Calculated properties

Task: estimate the r2SCAN+rVV10 result for tetragonal HfO2(001)/half-Heusler LiAlGe(110), coincidence cell 2.
Answer: work of separation 1.20 J/m², shortest interatomic distance across the interface 1.76 angstrom and interfacial dipole shift -0.435 eV

Q: What does r2SCAN+rVV10 give for Pm-3m VTc(111) on Pnnm NiSb2(010), fit 4?
A: The work of separation is 3.45 J/m², the shortest interatomic distance across the interface is 2.49 angstrom and the Φ(film) − Φ(substrate) is -0.486 eV.